First-principles data

At the r2SCAN+rVV10 level, orthorhombic scandium lead tantalum oxide (ScPb₂TaO₆) (Amm2) shows a volume of 13.6 Å³/atom. According to DFT-PBEsol, orthorhombic AlAsInSb (Pmm2) (+2.4% axial strain in the [001] direction) has an energy relative to the unstrained cell of 2.548 meV/atom and a uniaxial stress, positive in tension of 1.236 GPa. At the DFT-PBEsol level, orthorhombic indium lead phosphide (In₂PbP₂) (Cmcm) (+0.8% axial strain in the [100] direction) shows a longest distance from In to its first shell of neighbours of 3.251 Å and a mean transverse strain of -0.133 %. According to WC, tetragonal Fe₄Co₃Ni intermetallic (P4/mmm) (+1.5% strain along the [110] axis, no transverse cell relaxation) has a magnetic moment of 2.14 μB/atom. According to DFT (LDA), trigonal TiMo₃Fe₈ intermetallic (P3m1) (-0.5% axial strain in the [0001] direction) has a volume of 11.3 Å³/atom. According to DFT-PBEsol, BeTe3 (P-421m) (remark: doubtful: the cell is unstable against strain in DFT) has a bulk modulus of 30 GPa. At the DFT-r2SCAN level, hexagonal barium aluminum germanide (BaAlGe) (P6̄m2) (under biaxial strain of +0.75% in the (0001) plane) shows a volume of 28.7 Å³/atom. According to DFT-PBEsol, Cd2Hg4S3Te3 (P3m1) has a lattice constant a of 4.371 Å, a lattice constant c of 21.48 Å, a density of 7.037 g/cm³ and a mean distance to the nearest neighbour of 2.646 Å. According to DFT-PBE, monoclinic Cs₂F₄I₂Pd (C2/m) (-1% axial strain in the [010] direction) (remark: doubtful) has a hole mass (harmonic mean over directions) of 0.233 m_e. According to DFT-PBE, TaRu3N4 (P-3m1) has a formation energy of 0.33 eV/atom. At the DFT-PBEsol level, rhombohedral FOSc (R3̄m) shows a static dielectric constant of 17.5. At the WC level, tetragonal zirconium nickel silicide (ZrNiSi₂) (P4/mmm) shows a density of states within about 0.2 eV of the Fermi level of 0.466 states/eV per atom and a mean Fermi velocity of 4.816 10⁵ m/s. At the rev-vdW-DF2 level, rock-salt LaSe (Fm-3m) (at 6 GPa) shows a density of states within about 0.2 eV of the Fermi level of 0.492 states/eV per atom and a mean Fermi velocity of 8.516 10⁵ m/s. At the DFT-PBEsol level, trigonal CMoN₂Ti₂ (P3̄m1) (+0.8% axial strain in the [11̄00] direction) shows a volume of 9.7 Å³/atom. According to PBE+D3(BJ), orthorhombic B₂NP (Cmm2) has a longest distance from P to its first shell of neighbours of 1.858 Å. At the DFT-r2SCAN level, Sn (Pm-3m) (started as R-3m) shows a density of states within about 0.4 eV of the Fermi level of 0.534 states/eV per atom.